Computed values

At the r²SCAN level, HfRuB2 (Pnma) shows an enthalpy of formation of -0.78 eV atom⁻¹.
According to r²SCAN, K4ZnP2 (No. 166) has an enthalpy of formation of -0.53 eV atom⁻¹.
At the r2SCAN+rVV10 level, Hf2Bi (No. 12) shows an enthalpy of formation of -0.24 eV atom⁻¹.
At the r²SCAN level, Mo16CoNi31 (No. 42) shows an enthalpy of formation of -0.04 eV atom⁻¹.
At the r²SCAN level, BaCu2Sb2 (No. 139) shows an enthalpy of formation of -0.54 eV atom⁻¹.
According to r²SCAN, La16Si11Sb (No. 81) has an enthalpy of formation of -0.81 eV atom⁻¹.
According to r²SCAN, V5GaC2 (No. 71) has an enthalpy of formation of -0.48 eV atom⁻¹.
According to r2SCAN+rVV10, CsSc2Br6 (No. 12) has an enthalpy of formation of -1.92 eV atom⁻¹.